First-principles data

| crystal | space group | theory | calculated VBM–CBM gap [eV] |
|---|---|---|---|
| CGeSi4 | Imm2 | LDA | 0.00 |
| ordered NbW0.5Mo0.5C2 | P3m1 | r²SCAN | 0.00 |